{"formula": "α-cristobalite SiO2(101) slab bearing 4.9 single silanols (≡Si-OH) per square nanometer of surface", "case": "loss peak (mostly the Si-O stretch of O bonded to Hf and Si) in the infrared difference spectrum (after less before, reacting groups only, field normal to the surface, 20 cm-1 line width) of the step O-Hf(C5H5)(NMe2)(OH)* + H2O → O-Hf(C5H5)(OH)2* + HNMe2 (earlier: HfCp(NMe2)3 binds at O-H and loses NMe2 as HNMe2, then H2O replaces the grafted group's NMe2 with OH, releasing HNMe2), slab model with a cell area of 1.6 nm²", "xc": "r2SCAN+rVV10", "remark": "such values missed their lab check in r2SCAN+rVV10; the product may have lower forms", "harmonic wavenumber [cm-1]": 1029}
{"formula": "clean β-Si3N4(0001) surface", "case": "band of the antisymmetric deformation of CH3 bonded to two Si (mixed with the antisymmetric deformation of CH3 bonded to N; the higher in wavenumber of 2 such; one mode per cell) at the reacting site after the step SiMe3(NMe2) → SiMe3* + NMe2*, slab model with a cell area of 1.5 nm²", "xc": "rev-vdW-DF2", "remark": "such values missed their lab check in r2SCAN+rVV10; the product may have lower forms", "harmonic wavenumber [cm-1]": 1419}